Calculations on tetragonal Pb$_5$S$_2$SeTe$_2$ in I4mm, #107 with optB88-vdW (remark: doubtful: the cells may differ in a second way, such as a distortion that only some of them made, so their differences needn't come from the stated change) yield a calculated band gap of 0.7 eV.
Calculations on PdAuCu3 in C2/c with HSE12 yield a calculated band gap of 0.0 eV.
With WC, we obtain for a 2D sheet of NbS$_2$ (+2% in-plane uniaxial strain perpendicular to the shortest lattice vector) a calculated band gap of 0.0 eV.
Calculations on Ga2B4N3P3 in P3m1 with HSE yield a calculated band gap of 0.0 eV.